{"formula": "YMnGe", "sg": "Pnma, no. 62", "case": "neutral manganese vacancy (V(Mn)), 24-site supercell", "xc": "PBEsol+DMFT", "maximum dynamically screened moment of a d shell in the paramagnetic state [μB]": 3.531, "maximum instantaneous local moment of a d shell [μB]": 3.678}